* monoclinic PtSnS4 [#12], free-standing 2D crystal, 1 layer: HSE06 calculated E_g 2.1 eV